With PBEsol on HSE06 geometries, we obtain for a nearest-neighbor Al_Si–Al_Si pair in 3C-SiC (3C polytype, charge -1, spin 1/2, about C2v symmetry, nucleus: Si with 4 C at 1.87 to 1.90 Å, 4.78 Å from the atom with the most spin, mean of 2 alike) (remark: the isotropic part lacks core polarization) an A_iso(²⁹Si) of 2.00 MHz and an axial component b of the ²⁹Si hyperfine tensor (A∥ = a + 2b) of -1.64 MHz.
With HSE06, we obtain for Pt on Si's site next to Se on Si's site in diamond cubic Si (space group Fd-3m) (charge +1, spin 1/2, about C1 symmetry, nucleus: Si with 1 Pt at 2.32 Å and 3 Si at 2.33 to 2.41 Å, 2.32 Å from the atom with the most spin) (remark: sensitive to the k-mesh; rough, as it's sensitive to the k-mesh; the isotropic part lacks core polarization) an A_iso(²⁹Si) of -48.4 MHz and an axial component b of the ²⁹Si hyperfine tensor (A∥ = a + 2b) of -9.88 MHz.
Calculations on a nearest-neighbor Si_Hf–Si_Hf pair in ZrHfO₄ (space group Pc, monoclinic) (polar orthorhombic phase, Hf and Zr in alternate (001) planes, charge +1, spin 1/2, about C1 symmetry, nucleus: Si with 5 O at 1.68 to 1.81 Å, part of the defect, 1.81 Å from the atom with the most spin) with DD-PBE0 on HSE06 geometries (remark: a lower, rearranged state exists; the isotropic part lacks core polarization) yield an A_iso(²⁹Si) of 31.2 MHz and an axial component b of the ²⁹Si hyperfine tensor (A∥ = a + 2b) of -0.46 MHz.
Calculations on a nearest-neighbor Ga_Si–Mg_Si pair in low quartz (SiO₂) (charge 0, spin 1/2, about C1 symmetry, nucleus: Si with 4 O at 1.60 to 1.62 Å, 3.58 Å from the atom with the most spin) with PBEsol on HSE06 geometries (remark: the isotropic part lacks core polarization) yield an A_iso(²⁹Si) of 0.39 MHz and an axial component b of the ²⁹Si hyperfine tensor (A∥ = a + 2b) of -0.29 MHz.
Calculations on a Fe_Si center in zinc-blende SiGe (an ordered alloy, charge -1, spin 5/2, about Td symmetry, nucleus: Si with 4 Ge at 2.39 to 2.40 Å, 3.93 Å from the atom with the most spin, mean of 12 alike) with r²SCAN on HSE06 geometries (remark: the ground state is unsure; the isotropic part lacks core polarization) yield an A_iso(²⁹Si) of -5.35 MHz and an axial component b of the ²⁹Si hyperfine tensor (A∥ = a + 2b) of -0.79 MHz.
Calculations on a nearest-neighbor B_Si–Si_N pair in beta-Si₃N₄ (charge +1, spin 1/2, on the N site with 3 Si at a mean 1.73 Å, about C1 symmetry, nucleus: Si with 1 N at 1.94 Å, 1 B at 2.17 Å and 2 Si at 2.21 Å, part of the defect and with the most spin) with PBEsol on HSE06 geometries (remark: the isotropic part lacks core polarization) yield an A_iso(²⁹Si) of -240 MHz and an axial component b of the ²⁹Si hyperfine tensor (A∥ = a + 2b) of -55.0 MHz.
With PBEsol on HSE06 geometries, we obtain for a nearest-neighbor C_N–P_Si pair in sinoite (Si₂N₂O) (charge +1, spin 1/2, about C1 symmetry, nucleus: Si with 1 O at 1.69 Å and 3 N at 1.71 Å, 4.29 Å from the atom with the most spin) (remark: the isotropic part lacks core polarization) an A_iso(²⁹Si) of -4.66 MHz and an axial component b of the ²⁹Si hyperfine tensor (A∥ = a + 2b) of -0.73 MHz.